{"formula": "Bi2Sb2STe5", "sg": "R3m", "xc": "r²SCAN+D3(BJ)", "mean atomic volume [Å^3/atom]": 32}